{"formula": "TbV3Ga2", "sg": "P-62m", "xc": "GGA-PBE", "heat of formation [eV/atom]": -0.10}
{"formula": "Sr2Mn17C3", "sg": "R-3m", "xc": "GGA-PBE", "heat of formation [eV/atom]": 0.11}
{"formula": "Ti5VO10", "sg": "Amm2", "xc": "r2SCAN meta-GGA", "heat of formation [eV/atom]": -3.16}
{"formula": "ordered SnS0.75Se1.25", "sg": "Cm", "case": "Cm configuration, 50% heteroatomic pairs", "xc": "PET-OMat-S+D3(BJ) (machine-learned potential)", "heat of formation [eV/atom]": -0.43}